NaTiCl2F2 in C2/c by r2SCAN+U → quadrupole coupling size (Ti) 14.8 MHz, highest NQR line (Ti) 3.17 MHz, field gradient Vzz (Cl) 9.50 ×10²¹ V/m², field gradient's asymmetry (Cl) 0.88, quadrupole coupling size (Cl) 18.8 MHz, highest NQR line (Cl) 10.5 MHz
orthorhombic B10NiSr2 in Pbam, orthorhombic by r²SCAN → quadrupole coupling size (Ni) 31.1 MHz, highest NQR line (Ni) 15.8 MHz
tetragonal ordered SrIr2Sn1.5Ge0.5 in P-4m2, tetragonal by r²SCAN → quadrupole coupling size (Ge) 23.7 MHz, highest NQR line (Ge) 3.95 MHz
Rb2LiCrO4 in Fddd by r2SCAN+U → quadrupole coupling size (Li) 0.064 MHz, highest NQR line (Li) 0.032 MHz, field gradient Vzz (Cr) 5.79 ×10²¹ V/m², field gradient's asymmetry (Cr) 0.67, quadrupole coupling size (Cr) 21.0 MHz, highest NQR line (Cr) 11.3 MHz
trigonal Br9CsRb2Sb2 in P-3m1, trigonal by r2SCAN+rVV10 → quadrupole coupling size (Rb) 0.223 MHz, highest NQR line (Rb) 0.111 MHz, field gradient Vzz (Sb) -3.99 ×10²¹ V/m², field gradient's asymmetry (Sb) 0.00, quadrupole coupling size (Sb) 52.3 MHz, highest NQR line (Sb) 15.7 MHz
monoclinic C20H15NS in P2_1, monoclinic by r2SCAN+rVV10 → quadrupole coupling size (S) 27.4 MHz, highest NQR line (S) 14.3 MHz
rhombohedral Ba2InMg6Zn in R-3m, rhombohedral by r²SCAN → quadrupole coupling size (Mg) 7.47 MHz, highest NQR line (Mg) 2.23 MHz, field gradient Vzz (Zn) 0.94 ×10²¹ V/m², field gradient's asymmetry (Zn) 0.00, quadrupole coupling size (Zn) 2.78 MHz, highest NQR line (Zn) 0.833 MHz
monoclinic CrCuO6Pt in C2/c, monoclinic by r2SCAN+U → quadrupole coupling size (Cr) 12.4 MHz, highest NQR line (Cr) 6.31 MHz
orthorhombic CuInSTe in I2_12_12_1, orthorhombic by r2SCAN+rVV10 → quadrupole coupling size (S) 11.6 MHz, highest NQR line (S) 5.96 MHz
hexagonal GaMnNi by r²SCAN → quadrupole coupling size (Ni) 11.8 MHz, highest NQR line (Ni) 5.90 MHz, field gradient Vzz (Ga) 8.32 ×10²¹ V/m², field gradient's asymmetry (Ga) 0.00, quadrupole coupling size (Ga) 34.4 MHz, highest NQR line (Ga) 17.2 MHz
tetragonal CaCu6Ge2 in P4/mmm, tetragonal by r²SCAN → quadrupole coupling size (Ge) 34.9 MHz, highest NQR line (Ge) 5.82 MHz
orthorhombic CaCu10Hf in Pmmm, orthorhombic by r²SCAN → quadrupole coupling size (Hf) 1614 MHz, highest NQR line (Hf) 342 MHz
Ta2Cr3Ge in P63/mmc by r²SCAN → quadrupole coupling size (Cr) 20.0 MHz, highest NQR line (Cr) 10.2 MHz, field gradient Vzz (Ge) -9.09 ×10²¹ V/m², field gradient's asymmetry (Ge) 0.00, quadrupole coupling size (Ge) 43.1 MHz, highest NQR line (Ge) 7.18 MHz
orthorhombic CuKO2Rb2 in Pnnm, orthorhombic by r²SCAN → quadrupole coupling size (K) 9.70 MHz, highest NQR line (K) 4.93 MHz, field gradient Vzz (Cu) -9.85 ×10²¹ V/m², field gradient's asymmetry (Cu) 0.15, quadrupole coupling size (Cu) 52.4 MHz, highest NQR line (Cu) 26.3 MHz
tetragonal PdRh4Ru in P4/mmm, tetragonal by r²SCAN → quadrupole coupling size (Pd) 29.1 MHz, highest NQR line (Pd) 8.74 MHz
MgHfZrCu in P4mm by r²SCAN → quadrupole coupling size (Hf) 110 MHz, highest NQR line (Hf) 23.6 MHz, field gradient Vzz (Zr) -0.06 ×10²¹ V/m², field gradient's asymmetry (Zr) 0.00, quadrupole coupling size (Zr) 0.242 MHz, highest NQR line (Zr) 0.073 MHz